Calculated properties

When oxygen vacancy (V_O) in low-density amorphous InGaZnO4 (ρ = 5.53 g/cm³) (168-atom cell, configuration 4, Fermi energy at the conduction band edge, ½O2 reference) is calculated with DD-PBE0 (remark: a learned potential made the glass; not checked against measurements; the highest saddle's energy is only estimated; corrected for the glass's own relaxation), the E_f + Em (lowest formation energy, long-range migration barrier), q = +2 is 4.84 eV.

We ran HSE06-D3(BJ)//r2SCAN+rVV10 on the etch step (*O)3Si(OH) + HF(g) + NH3(g) → (*O)3SiF + H2O(g) + NH3(g) (HF replacing OH, with NH3 as the proton's relay) on amorphous SiO2 with 4.1 OH per nm² (at a site where one Si atom starts bonded to O at 1.60, O at 1.63, O at 1.64, O at 1.64 Å, 1.45 nm² cell) (remark: r2SCAN+rVV10 missed its lab check on barriers; a higher saddle may lie on the way; one patch of a glass that a learned potential made; one site of one small amorphous model; the surface is metastable, as it has a lower form) and found that its forward activation barrier starting from the adsorbed reactant is 0.99 eV, its ΔETS (relative to the separated reactants) is -0.77 eV, its reverse reaction barrier with an intermediate as the initial state is 0.31 eV and its overall energy barrier, desorption included (largest energy rise from any state to any later state) is 1.54 eV.